{"compound": "HfO2: polar orthorhombic HfO2 with 1 N added and 3 O removed, in charge state −1, structure ff2ead", "method": "PBEsol", "E_rel (start = 0) [eV]": -0.59}
{"compound": "Si: silicon with 3 B and 1 Ga added, and 3 Si removed, in charge state −1, structure ce05ec", "method": "PBEsol", "E_rel (start = 0) [eV]": -0.93}
{"compound": "SiC: 4H-SiC with 1 O added, and 2 C and 1 Si removed, in charge state +2, structure 3b013c", "method": "PBEsol", "E_rel (start = 0) [eV]": -2.56}